Simulation summary

| Formula | Space group | Method | ΔH_f [eV/atom] |
|---|---|---|---|
| B2NAs | R3m | PBEsol | 0.06 |